Crystal, System, Method, Remark, (2-/0) transition level below the conduction band [eV], (2-/0) transition level above the valence band [eV]
"O_i in a melt-quenched a-InGaZnO4 model, dT/dt = -3 K/ps during the quench", "at a site where it rests at charge 0 as a peroxide ion, with O bonded to Ga at 1.98 Å, In at 2.39 Å, In at 2.48 Å, and O bonded to Zn at 2.09 Å, Zn at 2.12 Å, Ga at 2.13 Å", DD-PBE0, "a learned potential made the glass; not checked against measurements, and a related check on crystals missed; one site in one model; includes a lasting rearrangement of the glass", 1.16, 2.43